Compound  Case  Theory  Remark  Result
clean Cu(111)  C atom (bonded to 3 H and C; one of 2 alike) of intact adsorbed HNEt2, adsorbate coverage of 1.14 per nm²  PBEsol ΔSCF on r2SCAN+rVV10 geometries  its lab check passed, but had no case like this; the hole is probably overscreened in this small cell  EB(C 1s) (EF = 0, calibrated to one experimental line) 284.87 eV
α-cristobalite SiO2(101) with 4.9 Q³ silanols/nm²  C atom (in a molecule with no bond to the surface; bonded to H and 2 C; one of 2 alike) of intact adsorbed Ni(acac)2, adsorbate coverage of 0.61 per nm²  HSE06 ΔSCF on r2SCAN+rVV10 geometries  its lab check passed, but had no case like this  C 1s binding energy (referenced to the vacuum level of the adsorbate-free surface, calibrated to one measured line) 289.97 eV
bare β-Si3N4(0001)  C atom (bonded to 3 H and C; one of 2 alike) of intact adsorbed AlMe2(OiPr), coverage 0.67 per nm²  r2SCAN ΔSCF on r2SCAN+rVV10 geometries  its lab check passed, but had no case like this; the surface is metastable, as it has a lower form; at best metastable, as a reacted form is lower  C 1s binding energy (referenced to the vacuum level of the adsorbate-free surface, calibrated to one measured line) 291.07 eV
bare Pt(111)  C atom (in C2H5; bonded to 3 H and C; one of 2 alike) of reacted AlEt3 (split into C2H5Al (on Pt) and 2 × C2H5 (on Pt)), coverage 0.94 per nm²  RPBE ΔSCF on r2SCAN+rVV10 geometries  its lab check passed, but had no case like this; other products may be lower  EB(C 1s) (EF = 0, calibrated to one experimental line) 283.70 eV
clean diamond C(100)(2×1), symmetric-dimer reconstruction  surface C atom (bonded to 3 C, and to Si of the adsorbate; 0.1 Å above the adsorbate-free surface's top heavy atom) beside reacted SiH4 (split into SiH3 (on C) and H (on C)), adsorbate coverage of 0.99 per nm²  PBEsol ΔSCF on r2SCAN+rVV10 geometries  its lab check passed, but had no case like this; other products may be lower  C 1s binding energy (referenced to the vacuum level of the adsorbate-free surface, calibrated to one measured line) 290.29 eV; C 1s chemical shift referenced to the substrate's own C 1s line -0.78 eV
bare m-HfO2(-111) surface  C atom (bonded to H, 2 C and Co; one of 5 alike) of intact adsorbed CoCp(CO)2, adsorbate coverage of 0.76 per nm²  r2SCAN ΔSCF on r2SCAN+rVV10 geometries  its lab check passed, but had no case like this  C 1s binding energy (referenced to the vacuum level of the adsorbate-free surface, calibrated to one measured line) 289.74 eV
fluorinated bixbyite In2O3(111) surface (3.4 bridging F/nm²)  C atom (in C5HF6O2; bonded to 3 F and C; one of 2 alike) of reacted hexafluoroacetylacetone (enol) (split into C5HF6O2 (on In) and H (on O)), adsorbate coverage of 0.56 per nm²  r2SCAN ΔSCF on r2SCAN+rVV10 geometries  its lab check passed, but had no case like this; other products may be lower  C 1s binding energy (referenced to the vacuum level of the adsorbate-free surface, calibrated to one measured line) 297.87 eV
clean Mo(110)  C atom (in C2H6FSi; bonded to 3 H and Si, and to Mo of the surface) of reacted SiMe3F (split into C2H6FSi (on Mo) and CH3 (on Mo)), adsorbate coverage of 0.89 per nm²  RPBE ΔSCF on r2SCAN+rVV10 geometries  its lab check passed, but had no case like this; other products may be lower  EB(C 1s) (EF = 0, calibrated to one experimental line) 284.01 eV
amorphous Al2O3 with 7.2 OH per nm²  C atom (in C12H31MoN4; bonded to 3 H and N; C-N 1.47 Å) of reacted Mo(NtBu)2(NMe2)2 (turned into C12H31MoN4 (with H from the slab, on O)), coverage 0.45 per nm²  PBEsol ΔSCF on r2SCAN+rVV10 geometries  its lab check passed, but had no case like this; one small patch, and a learned potential made the glass; the surface is metastable, as it has a lower form; other products may be lower  C 1s binding energy (referenced to the vacuum level of the adsorbate-free surface, calibrated to one measured line) 291.43 eV
H-terminated Ge(100)-(2×1) (one H per dimer atom)  C atom (in C4H10AlO; bonded to H, O and 2 C) of the adsorbed product of the step Ge-H* + AlMe2(OiPr) → Ge-AlMe(OiPr)* + CH4, adsorbate coverage of 0.78 per nm²  HSE06 ΔSCF on r2SCAN+rVV10 geometries  its lab check passed, but had no case like this; the product may have lower forms  C 1s binding energy (referenced to the vacuum level of the adsorbate-free surface, calibrated to one measured line) 290.87 eV
hydroxylated hexagonal La2O3(0001) (10.0 OH/nm²)  C atom (bonded to H and 2 O, and to O of the surface) of intact adsorbed HCOOH, adsorbate coverage of 0.83 per nm²  PBEsol ΔSCF on r2SCAN+rVV10 geometries  its lab check passed, but had no case like this; one of several forms of this termination; the surface is metastable, as it has a lower form; at best metastable, as a reacted form is lower; a bond of the surface opens; a little less sure, as it converged slowly  C 1s binding energy (referenced to the vacuum level of the adsorbate-free surface, calibrated to one measured line) 292.54 eV
monoclinic-phase HfO2(001) capacitor with Ti3AlC(001) electrodes  added C atom (bonded to 2 Al at 2.04 to 2.05 Å, 3 Ti at 2.16 to 2.33 Å and 1 Hf at 2.60 Å; 0.5 Å outside the electrode's outer plane) at interstitial C (0.5 Å outside the electrode's outer plane) in a stack  PBEsol ΔSCF on r2SCAN geometries  atoms' shifts narrowly missed their lab check; one small model of the interface; the stack's own moments are left out  C 1s core-electron binding energy (CEBE) from the Fermi level, with one-line calibration to experiment 282.87 eV; C 1s core-electron binding energy (CEBE) minus its mean inside the electrode without the defect 0.53 eV; C 1s core-level shift in the initial-state approximation, relative to the average for atoms inside the electrode in the absence of the defect 0.62 eV; total minus initial-state C 1s core-level shift, both measured from the mean line inside the electrode in the defect-free model -0.09 eV